DFT results

Q: What does PBEsol+D4 give for AgF$_{4}$Sb in P4/mmm (remark: without LO-TO splitting)?
A: The highest zone-center phonon frequency is 367 cm-1.

Q: What does HSE give for Co$_{2}$P$_{2}$Zr in I4/mmm (remark: without LO-TO splitting)?
A: The highest zone-center phonon frequency is 489 cm-1.

Task: estimate the r²SCAN result for Ni3Sn4 in C2/m (+3.6% shear strain between [010] and [100]) (remark: without LO-TO splitting).
Answer: highest zone-center phonon frequency 242 cm-1

Task: estimate the r²SCAN result for As$_{4}$GaIn$_{4}$P in Imm2 (uniaxial strain ε = -1.6% along [010]) (remark: without LO-TO splitting).
Answer: highest zone-center phonon frequency 322 cm-1